Zn4SSe2Te(11-20) surface (R3m), 8.0 Å film
functional: vdW-DF3-opt2
remark: doubtful: it includes the strain energy of another functional's geometry
surface energy: 0.41 J/m2

CeRu2P2(100) surface (I4/mmm), 8.0 Å film
functional: r2SCAN
surface energy: 1.57 J/m2

CaZnAs(010) surface (C2/m), 4.2 Å film
functional: HSE06
surface energy: 0.65 J/m2

CoNiB(010) surface (Fdd2), 9.2 Å film
functional: PET-OMat-S (machine-learned potential)
surface energy: 2.30 J/m2

NbIr3(10-10) surface (P63/mmc), 9.6 Å film
functional: r2SCAN+SOC
surface energy: 3.04 J/m2

H2MnOCl2(100) surface (Pnma), 13.3 Å film
functional: PBEsol
surface energy: 0.20 J/m2

La2O3 (lanthanum sesquioxide) (R-3c), (0001) facet, 10.3 Å film
functional: PBEsol+D3(BJ)
remark: doubtful: it includes the strain energy of another functional's geometry
surface energy: 1.54 J/m2

Fe5GaAl4 (P4/mmm), (110) surface, 4.0 Å film
functional: HSE06
remark: doubtful: it includes the strain energy of another functional's geometry
surface energy: 0.60 J/m2